First-principles data

Nb3Te4 (P63/m, #176) / DFT-LDA / net magnetic moment: 0.00 μB/atom
cobalt digermanide (Cmce, #64) / DFT (r2SCAN) / resistivity at 300 K of a square wire 8 nm wide in r2SCAN, with any correction for spin-orbit coupling: 31.2 μΩ cm / Drude lifetime of the electrons at 300 K in r2SCAN, with any correction for spin-orbit coupling: 20.4 fs / phonon-limited resistivity at 77 K by Ziman's formula in r2SCAN, with any correction for spin-orbit coupling: 2.40 μΩ cm / plasma energy in r2SCAN, with any correction for spin-orbit coupling: 3.64 eV / rise of the phonon-limited resistivity with temperature at 300 K in r2SCAN, with any correction for spin-orbit coupling: 0.372 % per K / ratio of the highest to the lowest resistivity by direction in r2SCAN, with any correction for spin-orbit coupling: 7.31
inverse perovskite Ti3InC / DFT (r2SCAN) / resistivity at 300 K of a square wire 8 nm wide in r2SCAN, with any correction for spin-orbit coupling: 65.4 μΩ cm / Drude lifetime of the electrons at 300 K in r2SCAN, with any correction for spin-orbit coupling: 13.7 fs / phonon-limited resistivity at 77 K by Ziman's formula in r2SCAN, with any correction for spin-orbit coupling: 5.21 μΩ cm / plasma energy in r2SCAN, with any correction for spin-orbit coupling: 2.88 eV / rise of the phonon-limited resistivity with temperature at 300 K in r2SCAN, with any correction for spin-orbit coupling: 0.389 % per K / ratio of the highest to the lowest resistivity by direction in r2SCAN, with any correction for spin-orbit coupling: 1.00
c-boron arsenide, gap: HSE06, wavelength: 365, pitch: 164, height: 292 / an index that was given by hand (remark: with an index that was given by hand) / efficiency of a flat lens's zone at 365 nm: 75 % / film's refractive index n at 365 nm: 3.60 / film's extinction coefficient k at 365 nm: 0.00